AgPt2IrSe6 (space group P-31m) by r2SCAN+rVV10 -> formation energy per atom -0.33 eV/atom
orthorhombic TiAlSbO₆ (space group Pnc2, orthorhombic) by DFT-HSE06 -> calculated lowest direct bandgap 4.20 eV, calculated E_gap with SO coupling 4.04 eV
tetragonal Ba₃Si₄S (space group I4/mcm, tetragonal) by DFT-r2SCAN -> total magnetic moment per atom 0.00 μ_B/atom
CsNiAl2Si (space group P4/nmm) by r2SCAN+rVV10 -> bulk modulus 30 GPa